{"formula": "wurtzite GaN", "sg": "P63mc, #186", "case": "nearest-neighbor H_{i}–O_{N} pair, N↑ − N↓ equivalent to 1 μB at q = +1 and 0 μB at q = 0, higher-lying local minimum at q = +1", "xc": "DD-r2SCAN", "remark": "one charge is never the lowest (negative U); the pair isn't bound at some charges; such barriers missed their lab check, and real ones can be far lower", "ΔE_b for electron capture, q = +1 (classical, from potential energy curves along the configuration coordinate) [eV]": 0.21, "Marcus-theory energy barrier to electron capture, initial charge +1 [eV]": 0.32, "E_b (Marcus), hole capture, q = 0 [eV]": 0.01}
{"formula": "ferroelectric orthorhombic HfO2", "case": "N_{O}, O site in a shell of 3 Hf, mean radius 2.10 Å, charge states 0 and -1 with net moments of 1 μB and 0 μB respectively, the -1 state being metastable", "xc": "HISS", "remark": "such barriers missed their lab check, and real ones can be far lower", "ΔE_b for electron capture, q = 0 (classical, from potential energy curves along the configuration coordinate) [eV]": 1.47, "Marcus-theory energy barrier to electron capture, initial charge 0 [eV]": 1.30, "classical thermal barrier for hole capture from the 1D configuration-coordinate model, starting charge state -1 [eV]": 0.60, "E_b (Marcus), hole capture, q = -1 [eV]": 0.56}
{"formula": "β-Ga2O3", "sg": "C2/m", "case": "Hf on Ga's site next to a vacancy of Ga, on the Ga site with 4 O neighbours at a mean 1.84 Å and the Ga site with 4 O neighbours at a mean 1.84 Å, net spin 2 μB at charge +2 and 1 μB at charge +1", "xc": "DD-r2SCAN", "remark": "one charge is never the lowest (negative U); the pair isn't bound at some charges; the carrier changes its orbital on the way; one vibration describes it poorly; from an extrapolated curve; such barriers missed their lab check, and real ones can be far lower", "ΔE_b for electron capture, q = +2 (classical, from potential energy curves along the configuration coordinate) [eV]": 0.15}
{"formula": "alpha-Al2O3", "case": "nearest-neighbor H_{i}–C_{O} pair, total magnetic moment 0 μB for q = +1 and 1 μB for q = 0", "xc": "DFT-r2SCAN", "remark": "a lower electronic state was found; one vibration describes it poorly; from an extrapolated curve; such barriers missed their lab check, and real ones can be far lower", "ΔE_b for electron capture, q = +1 (classical, from potential energy curves along the configuration coordinate) [eV]": 0.10}